DFT results

1. bulk AlP (F-43m) in which 3.12% of the phosphorus sites are occupied by carbon (impurity density 7.6×10²⁰ cm⁻³), periodic array of neutral dopants, at the undoped r2SCAN lattice, no spin-orbit coupling: LAK on r2SCAN geometries (remark: not checked against measurements) Fermi level position below the valence band maximum 0.120 eV, depth of EF below the CB edge 2.506 eV
2. Si3Ge in the P-4m2 structure with 6.25% substitution of Ge by Tl (7.5×10²⁰ cm⁻³), ordered alloy, periodic array of neutral dopants, at the undoped r2SCAN lattice, no spin-orbit coupling: TASK on r2SCAN geometries (remark: not checked against measurements) Fermi level position below the valence band maximum of the undoped host at the same hole concentration with a jellium background 0.317 eV
3. phosphorus-doped 2H-WSe2 (P63/mmc) at a doping level of 3.2×10²⁰ atoms/cm³ (1% Se-site substitution), bulk layered crystal, periodic array of neutral dopants, at the undoped r2SCAN+rVV10 lattice, no spin-orbit coupling: r2SCAN on r2SCAN+rVV10 geometries (remark: not checked against measurements) hole Fermi energy Ev − EF of the undoped host at equal hole density in the rigid-band approximation 0.200 eV, Fermi-level density of states N(EF) for the same number of holes in rigid host bands 2.5e+21 per eV per cm³
4. bulk InSb (F-43m) in which 3.12% of the indium sites are occupied by beryllium (impurity density 4.5×10²⁰ cm⁻³), periodic array of neutral dopants, at the undoped r2SCAN+rVV10 lattice, no spin-orbit coupling: r²SCAN (remark: not checked against measurements) Fermi level position below the valence band maximum 0.193 eV, depth of EF below the CB edge 0.330 eV
5. GaAlAs2 (P-4m2) with Cd on 12.5% of the Ga sites (1.4×10²¹ cm⁻³), ordered alloy, periodic array of neutral dopants, at the undoped r2SCAN lattice, no spin-orbit coupling: r²SCAN (remark: not checked against measurements) Fermi level position below the valence band maximum 0.244 eV, depth of EF below the CB edge 1.720 eV
6. niobium-doped 2H-MoTe2 (P63/mmc) at a doping level of 5.4×10²⁰ atoms/cm³ (4.17% Mo-site substitution), bulk layered crystal, periodic array of neutral dopants, at the undoped r2SCAN+rVV10 lattice, no spin-orbit coupling: LAK on r2SCAN+rVV10 geometries (remark: not checked against measurements; the sampled k-points may miss some valleys) Fermi level position below the valence band maximum 0.106 eV, depth of EF below the CB edge 1.023 eV
7. InP (F-43m) with Hg on 1.56% of the In sites (3.1×10²⁰ cm⁻³), periodic array of neutral dopants, at the undoped r2SCAN+rVV10 lattice, no spin-orbit coupling: LAK on r2SCAN geometries (remark: not checked against measurements) Fermi level position below the valence band maximum of the undoped host at the same hole concentration with a jellium background 0.105 eV
8. antimony-doped 2H-WSe2 (P63/mmc) at a doping level of 3.2×10²⁰ atoms/cm³ (1% Se-site substitution), bulk layered crystal, periodic array of neutral dopants, at the undoped r2SCAN+rVV10 lattice, no spin-orbit coupling: r2SCAN on r2SCAN+rVV10 geometries (remark: not checked against measurements) hole Fermi energy Ev − EF of the undoped host at equal hole density in the rigid-band approximation 0.200 eV, Fermi-level density of states N(EF) for the same number of holes in rigid host bands 2.5e+21 per eV per cm³